First-principles data

monoclinic ordered Mg<sub>0.25</sub>Cd<sub>0.5</sub>Hg<sub>0.25</sub>S (Cm) was studied in GGA-PBEsol, where its density equals 4.923 g/cm³, its mean distance to the nearest neighbour equals 2.487 Å, its lattice constant a equals 13.61 Å, its lattice constant b equals 4.116 Å, its lattice constant c equals 7.070 Å and its β of the conventional cell equals 100.2 °.
Bi2P2S3 (R-3m) was studied in GGA-PBEsol, where its density equals 6.512 g/cm³, its mean distance to the nearest neighbour equals 2.683 Å, its lattice constant a equals 3.418 Å, its lattice constant c equals 43.54 Å and its mean distance from the S site to its first shell of neighbours equals 2.445 Å.